We ran r2SCAN on L12 LuAl3 (remark: metallic, and in good metals electrons carry most of the heat) and found that its bulk/shear modulus ratio is 1.17, its v_l is 5.66 km s⁻¹, its transverse elastic wave velocity v_t is 3.58 km s⁻¹, its average speed of sound is 3.94 km s⁻¹, its Debye temperature T_D is 448 K and its minimum lattice thermal conductivity is 1.0 W m⁻¹ K⁻¹. We ran r2SCAN on Hf3FeRu2 [P4/mmm] (remark: metallic, and in good metals electrons carry most of the heat) and found that its bulk/shear modulus ratio is 1.90, its v_l is 4.94 km s⁻¹, its transverse elastic wave velocity v_t is 2.75 km s⁻¹, its average speed of sound is 3.06 km s⁻¹, its Debye temperature T_D is 358 K and its minimum lattice thermal conductivity is 0.90 W m⁻¹ K⁻¹.